First-principles data

formula & symmetry & case & theory & remark & result \\
\hline
amorphous SiO$_2$ surface bearing 4.1 OH groups per nm² & - & reaction O-H* + O-SiH2(NHtBu)* → (O)2SiH2* + tBuNH2 (later ligand exchange; following O-H* + SiH2(NHtBu)2 → O-SiH2(NHtBu)* + tBuNH2; the grafted Si is bonded to one O of the surface), periodic surface cell, 1.45 nm² & r2SCAN+rVV10 & may be largely strain; one patch of a glass that a learned potential made & d(Si-O) of the new bond, product 1.66 Å \\
bare Mo(110) versus amorphous SiO2 with 4.1 OH per nm² & - & initial uptake of triethylaluminium with no inhibitor, precursor at 10 Pa & transition-state theory on rev-vdW-DF2//r2SCAN+rVV10 (no better than guessing on published processes) & this method missed its lab check on sticking probabilities; first steps on ideal surfaces, not a film's selectivity; one patch of a glass that a learned potential made; the slab has a lower form; this approach missed its lab check on selectivity; uptake on Mo(110) may be too high & log10 uptake rate on Mo(110) minus log10 uptake rate on SiO$_2$ at 150 °C 0.0; log10 uptake rate on Mo(110) minus log10 uptake rate on SiO$_2$ at 250 °C 0.0; log10 uptake rate on Mo(110) minus log10 uptake rate on SiO$_2$ at 350 °C 0.1 \\
La2C2Cl & C2/c & r2SCAN structure, axes b < c < a & LAK & - & ρ×λ figure of merit (constant mean free path, from the isotropic average of the conductivity tensor) 40.8 ×10⁻¹⁶ Ω m² \\
β-Si3N4 & P63/m & Pt on Si's site, charge +1, spin 1/2, about Cs symmetry, nucleus: N with 2 Si at 1.72 to 1.74 Å and 1 Pt at 1.96 Å, 1.96 Å from the atom with the most spin, mean of 2 alike & PBEsol on HSE06 geometries & - & isotropic ¹⁴N hfcc 3.22 MHz; ¹⁴N anisotropic hyperfine constant b (A∥ = a + 2b) 6.65 MHz; ¹⁴N nuclear quadrupole coupling constant 3.28 MHz; spin density integrated over the atom's Voronoi cell 0.123 electrons \\
HN(CH$_3$)$_2$/W(110) & - & - & detailed balance with unit sticking on RPBE//rev-vdW-DF2 & the same calculation in rev-vdW-DF2 missed its lab check on binding energies & base-10 logarithm of the desorption rate constant in s⁻¹ at 200 °C 11.9; base-10 logarithm of the desorption rate constant in s⁻¹ at 300 °C 12.8; base-10 logarithm of the desorption rate constant in s⁻¹ at 400 °C 13.3 \\
indium gallium zinc oxide & P2/m & N–Zn defect pair (N$_{\mathrm{O}}$–Zn$_{\mathrm{Ga}}$), Ga and Zn ordered in rows, charge +1, spin 1/2, on the O site with 2 Ga and 2 Zn at a mean 1.99 Å, about Cs symmetry, nucleus: O with 1 N at 1.35 Å and 1 In at 2.14 Å, 1.35 Å from the atom with the most spin & hybrid DFT (HSE06) & this charge is never the stable one & a$_{iso}$(¹⁷O) -34.2 MHz; electron–nuclear dipolar coupling constant T for ¹⁷O (A∥ = A$_{iso}$ + 2T) -58.9 MHz; ¹⁷O quadrupole coupling constant -11.1 MHz; quadrupole asymmetry parameter 0.69; spin density integrated over the atom's Voronoi cell 0.336 electrons; l = 0 projected spin population in the atom's PAW sphere 0.006 electrons \\
H-saturated Si(100)-2×1 (two H per dimer, one on each Si) & - & reaction Si-H* + SiH3(NSi2H6) → Si-SiH3* + disilazane (ligand exchange on a hydrogen-ended surface), slab area 1.18 nm² per cell & transition-state theory on HSE06-D3(BJ)//r2SCAN+rVV10 & not checked against measurements & log10 of the rate constant (s⁻¹) for reaction from the adsorbed state at 300 °C -1.7; log10 of the rate constant (s⁻¹) for reaction from the adsorbed state at 400 °C 0.3 \\
Rh(CH$_2$CHCH$_2$)$_3$ + Al(CH$_3$)$_2$Cl → Rh(CH$_2$CHCH$_2$)$_2$Cl + Al(CH$_2$CHCH$_2$)(CH$_3$)$_2$ (gas-phase ligand exchange) & - & - & transition-state theory with Eckart tunneling on PBE0-D3(BJ)//ωB97X-D3(BJ) & not checked against measurements; in ωB97M-V at 300 °C it's limited by the products' separation, so only an upper bound & log10 k$_{HPL}$ at 100 °C (k in cm³/molecule/s) -23.7; log10 k$_{HPL}$ at 200 °C (k in cm³/molecule/s) -20.4; log10 k$_{HPL}$ at 300 °C (k in cm³/molecule/s) -18.4; log10 k$_{HPL}$ at 400 °C (k in cm³/molecule/s) -17.6 \\
wurtzite Al$_{0.75}$Sc$_{0.25}$N co-doped with Zn on 2.08% of cation sites and O on 2.08% of anion sites & - & unstressed, one Al$_{35}$Sc$_{12}$ZnN$_{47}$O SQS, uniform polarity inversion across the flat-layer hexagonal state & DFT (r2SCAN) & the same calculation in r2SCAN+rVV10 missed its lab check; real films switch at far lower fields & forward-switching intrinsic E$_c$, from the steepest gradient of the energy–polarization path 18.8 MV/cm; intrinsic E$_c$ from the steepest slope of the path (backward) 18.4 MV/cm \\
the reaction cyclo[CCHCH(O)CH2CH2CH]* → cyclo[CCCH2CH2CH(O)CH]* + H* on Ru(0001) & - & - & harmonic transition-state theory on RPBE//rev-vdW-DF2 & - & log10 of the rate constant of the forward reaction in s⁻¹ at 200 °C 8.2; log10 of the rate constant of the forward reaction in s⁻¹ at 300 °C 9.1; log10 of the rate constant of the forward reaction in s⁻¹ at 400 °C 9.7; log10 of the reverse rate coefficient in s⁻¹ per surface site at 300 °C, for unit coverages of the reacting species 7.0 \\
gold & Fm$\bar{3}$m & freestanding 1.86 nm thick membrane with (100) surface orientation, made, 9 ML, T = 300 K, I ∥ [011] & PBEsol + non-self-consistent spin-orbit coupling on rescaled r2SCAN geometries & not checked against measurements & ballistic conductance per unit width for a Fermi level shift of -0.2 eV 20.2 G₀/nm; ballistic conductance per unit width for a Fermi level shift of -0.1 eV 20.5 G₀/nm; ballistic conductance per unit width for a Fermi level shift of +0.1 eV 21.4 G₀/nm; ballistic conductance per unit width for a Fermi level shift of +0.2 eV 21.9 G₀/nm \\
otherwise clean Si(001)-2×1, with its top layer of Ge & - & reaction BH* → B* + H* (decomposition of an adsorbed fragment; the group's H moves to a surface Ge atom that is three or more bonds from its site) bridging neighbouring atoms of two dimers in one row (Ge and Ge), 2.36 nm² cell & rev-vdW-DF2//r2SCAN+rVV10 & not checked against measurements; the reference surface relaxed to a lower form; the surface rearranged as it relaxed & ΔE$_{rxn}$, product at the best site found 0.83 eV \\
elementary step CH$_2$C(O)CHC(O)CHO* + O* → CH$_2$C(O)CHC(O)CO* + OH* on Cu(111) & - & - & harmonic transition-state theory on r2SCAN+rVV10//rev-vdW-DF2 & the same calculation in rev-vdW-DF2 missed its lab check on barriers & log₁₀(k$_1$/s⁻¹), forward step, per site with θ = 1 for each adsorbed reactant, T = 200 °C 1.8; log₁₀(k$_1$/s⁻¹), forward step, per site with θ = 1 for each adsorbed reactant, T = 300 °C 3.9; log₁₀(k$_1$/s⁻¹), forward step, per site with θ = 1 for each adsorbed reactant, T = 400 °C 5.4; log10 of the reverse rate coefficient in s⁻¹ per surface site at 300 °C, for unit coverages of the reacting species 4.4 \\
anatase TiO$_2$ co-doped with 1 Al on Ti and 1 Cl on O sites per 16 formula units & - & energetically preferred among sampled configurations, mechanically free & r2SCAN+rVV10 & this method missed its lab check; the rutile cell can't hold a distortion that may lower it; these methods wrongly put other TiO2 phases below rutile & total energy with respect to the rutile phase 29.6 meV per formula unit \\
the gas-phase reaction SiCl3OCH(CH2N(CH3)2)(CH3) → CH3CHCHN(CH3)CH3 + SiCl3OH & - & - & RPBE//PBE0-D3(BJ) & not checked against measurements & reaction enthalpy at 298 K -17.9 kJ/mol \\
unsupported (111) nanosheet comprising 2 cationic layers of m-Hf$_{0.5}$Zr$_{0.5}$O$_2$ (P21/c) & - & Hf and Zr ordered on alternating planes, unpassivated & r2SCAN+rVV10 & not checked against measurements & average bond length of 2-fold coordinated surface O 2.00 Å; average Bader charge of surface O_2c -1.27 e; average bond length of 3-fold coordinated surface O 2.14 Å; average Bader charge of surface O_3c -1.33 e; average bond length of 4-fold coordinated surface O 2.21 Å; average Bader charge of surface O_4c -1.33 e \\
unpassivated, adsorbate-free Ge(001) surface, 2×1 & - & reaction PH3(g) → PH2* + H* (dissociative adsorption; PH2 goes to the Ga atom and H to the Ge atom) at the two atoms of one dimer (bare Ge and bare Ga), periodic surface cell, 2.56 nm² & r2SCAN+rVV10 & - & d(P-Ga) of the new bond, product 2.34 Å; d(H-Ge) of the new bond, product 1.54 Å \\
wurtzite GaN & P63mc & Ge on N's site, net spin 1 μB at charge +4 and 2 μB at charge +3, in a metastable form at charge +4 & DFT (r2SCAN) & it has rearranged away from the named sites; one charge is never the lowest (negative U); the same atoms are lower as another defect; the spin is unsure; a lower electronic state was found; one vibration describes it poorly; one charge would lose its carrier to a band; such values missed their lab check & dimensionless Huang–Rhys coupling constant S for the defect relaxing in charge state +4 from its charge +3 geometry 26; effective mode energy in charge state +4, one-dimensional +4/+3 configuration coordinate 18 meV; dimensionless Huang–Rhys coupling constant S for the defect relaxing in charge state +3 from its charge +4 geometry 78; effective mode energy in charge state +3, one-dimensional +4/+3 configuration coordinate 22 meV; emission FWHM at 0 K for electron capture in charge state +4 0.39 eV \\
tetragonal zirconium trialuminide & - & Al3Zr-type structure & r2SCAN + SOC & not checked against measurements & ρ₀λ product along a (constant mean free path approximation) 16.3 ×10⁻¹⁶ Ω m²; (ρ₀λ)_c, constant mean free path 30.4 ×10⁻¹⁶ Ω m²; direction-averaged ρ₀λ product (constant mean free path approximation) 19.3 ×10⁻¹⁶ Ω m² \\
aluminum vacancy at a C15-structured Al$_2$Ca surface with (311) orientation and an outermost Ca layer & - & unreconstructed, termination with the lowest surface energy & RPBE + transition-state theory with r2SCAN vibrations & the same calculation in r2SCAN missed its lab check on pure metals' adatoms; this ideal face wouldn't be stable in equilibrium & log10 D of the defect itself, not weighted by its concentration, in cm²/s at 300 °C along [0$\bar{1}$1] -9.3; lg(δD) for surface mass transport parallel to [0$\bar{1}$1], δD in cm³/s, T = 100 °C, stoichiometric crystal -24.2; lg(δD) for surface mass transport parallel to [0$\bar{1}$1], δD in cm³/s, T = 300 °C, stoichiometric crystal -18.8; lg(δD) for surface mass transport parallel to [0$\bar{1}$1], δD in cm³/s, T = 400 °C, stoichiometric crystal -17.3 \\
NH$_2$* + O* -> NH* + OH* on Al/Rh-terminated RhAl (110) & - & - & rev-vdW-DF2 & not checked against measurements & surface reaction energy ΔE, each adsorbate in its own cell 0.15 eV \\
gas-phase reaction Rh(dmap)3 + NH3 → Rh(NH2)(dmap)2 + Hdmap & - & dmap: 1-dimethylamino-2-propoxo & ωB97M(2)//PBE0-D3(BJ) & not checked against measurements; the saddle lies below the separated products; the reactants first form a complex; the barrier from the reactants' complex may be much higher & H$_{TS}$ − ΣH(separated reactants) at 298 K, one step 1.3 kJ/mol \\
ruthenium monosilicide & Pm$\bar{3}$m & silicon atoms randomly occupying ruthenium lattice sites, 2.8 defects per 100 lattice sites, i.e. 6% of the Ru sublattice & LDA on PBEsol geometries & - & electronic density of states at the Fermi energy, N(E$_F$) 0.23 states/(eV atom) \\
gaseous In(SiMe3) & - & name: (trimethylsilyl)indium & ωB97M-V//ωB97X-D3(BJ) & not checked against measurements & adiabatic EA 0.60 eV \\